Simulation summary

MACE-MPA-0 (machine-learned potential) gives a neutral Te-on-Zn antisite in ZnTe in F-43m (32-atom cell, Te-rich) a formation energy of 1.54 eV.

SevenNet-0 (machine-learned potential) gives a neutral Sb-on-P antisite (site 2 of 3) in In6P3AsSb2 in P3m1 (36-atom cell, from the pure elements) a formation energy of 0.21 eV.

PBEsol gives a neutral tantalum monovacancy (V_{Ta}) (3-fold site) in trigonal TaMoN2 (tantalum molybdenum nitride) in P3 (36-atom cell, from the pure elements) a formation energy of 2.36 eV.

RPBE predicts that a neutral hafnium monovacancy (V_{Hf}) (next to 1 S and 5 Se) in monoclinic Hf3SSe5 in Cm (27-atom cell, from the pure elements) (remark: doubtful: it includes the strain energy of another functional's geometry) has a formation energy of 6.73 eV.

PBE predicts that a neutral nitrogen monovacancy (V_{N}) (next to 6 Al) in cubic ordered Sc0.25Al0.75N in Pm-3m (32-atom cell, from the pure elements) has a formation energy of 5.34 eV.

PBE+D3(BJ) predicts that a neutral molybdenum monovacancy (V_{Mo}) in hexagonal ordered W0.5Mo0.5S2 in P-6m2 (under +3% of biaxial strain in the (0001) plane, 24-atom cell, from the pure elements) has a formation energy of 6.77 eV.

PBEsol gives a neutral Co vacancy in Co4Al3Fe in Im-3m (32-atom cell, from the pure elements) (remark: doubtful: it includes the strain energy of another functional's geometry) a formation energy of 1.55 eV.

MACE-MPA-0 (machine-learned potential) predicts that a neutral oxygen monovacancy (V_{O}) (next to 2 Zr) in tetragonal ordered Hf0.5Zr0.5O2 in P-4m2 (under +2.4% of biaxial strain in the (001) plane, 24-atom cell, from the pure elements) has a formation energy of 5.71 eV.

MACE-MPA-0 (machine-learned potential) gives a neutral sulfur antisite on the molybdenum site (S_{Mo}) in orthorhombic ZrMoS4 (zirconium molybdenum sulfide) in Pmma (24-atom cell, from the pure elements) (remark: doubtful: it includes the strain energy of another functional's geometry) a formation energy of 4.71 eV.

PBE gives a neutral titanium self-interstitial (Ti_{i}) in tetragonal TiSiO4 in I-4m2 (under -1.5% of biaxial strain in the (001) plane (on the ordered crystal's own axes), 24-atom cell, from the pure elements) a formation energy of 2.98 eV.

PBE predicts that a neutral silicon antisite on the germanium site (Si_{Ge}) in tetragonal ordered Ge0.5Si0.5O2 in P-421m (24-atom cell, from the pure elements) (remark: doubtful: it includes the strain energy of another functional's geometry) has a formation energy of -3.04 eV.

PBE gives a neutral carbon monovacancy (V_{C}) (site 2 of 2) in hexagonal TaC (tantalum carbide) in P63mc (32-atom cell, Ta-rich) (remark: doubtful: it includes the strain energy of another functional's geometry) a formation energy of 1.07 eV.

vdW-DF-C09 gives a neutral O vacancy (next to 3 Ga and 1 Mg) in MgZnGa4O8 in F-43m (28-atom cell, from the pure elements) (remark: doubtful: it includes the strain energy of another functional's geometry) a formation energy of 5.68 eV.

revPBE+D3(BJ) predicts that a neutral silicon monovacancy (V_{Si}) (site 7 of 9) in triclinic ordered Si2.25Ge0.75N4 in P1 (28-atom cell, from the pure elements) (remark: doubtful: it includes the strain energy of another functional's geometry) has a formation energy of 11.74 eV.

LAK gives a neutral germanium antisite on the silicon site (Ge_{Si}) (next to 1 Ge and 3 Sn) in monoclinic ordered Sn0.25Ge0.375Si0.375 in Pm (32-atom cell, from the pure elements) (remark: doubtful: it includes the strain energy of another functional's geometry) a formation energy of -0.03 eV.

MACE-MPA-0+D3(BJ) (machine-learned potential) predicts that a neutral germanium antisite on the selenium site (Ge_{Se}) (site 2 of 3) in hexagonal CuLa3GeSe7 in P63 (24-atom cell, from the pure elements) has a formation energy of 3.20 eV.

PBE+D3(BJ) predicts that a neutral O vacancy (next to 1 Ge and 2 Sn) in SnGeO4 in Cmmm (24-atom cell, from the pure elements) (remark: doubtful: it includes the strain energy of another functional's geometry) has a formation energy of 3.38 eV.

PBE predicts that a neutral osmium monovacancy (V_{Os}) in skutterudite Os4LaAs12 (34-atom cell, from the pure elements) has a formation energy of 2.40 eV.

MACE-MPA-0 (machine-learned potential) gives a neutral He interstitial in Rh in Fm-3m (27-atom cell, from the pure elements) a formation energy of 0.43 eV.

LDA predicts that a neutral germanium antisite on the tin site (Ge_{Sn}) in orthorhombic ordered Ge0.875Sn0.125 in Pmn21 (32-atom cell, Ge-rich) (remark: doubtful: it includes the strain energy of another functional's geometry) has a formation energy of 0.42 eV.

r²SCAN+D3(BJ)-ATM predicts that a neutral oxygen monovacancy (V_{O}) in rhombohedral ScAlO3 (scandium aluminum oxide) in R3c (70-atom cell, from the pure elements) (remark: doubtful: it includes the strain energy of another functional's geometry) has a formation energy of 7.16 eV.

PBE gives a neutral antimony monovacancy (V_{Sb}) (site 3 of 3) in monoclinic BiSb3SeTe5 in Cm (30-atom cell, from the pure elements) (remark: doubtful: it includes the strain energy of another functional's geometry) a formation energy of 1.30 eV.

SevenNet-0 (machine-learned potential) gives a neutral N vacancy in rock-salt ScN in Fm-3m (54-atom cell, Sc-rich) a formation energy of -0.79 eV.

r²SCAN predicts that a neutral scandium monovacancy (V_{Sc}) (site 1 of 3) in monoclinic Sc3Ga2AlN6 (scandium gallium aluminum nitride) in Cm (36-atom cell, from the pure elements) has a formation energy of 9.46 eV.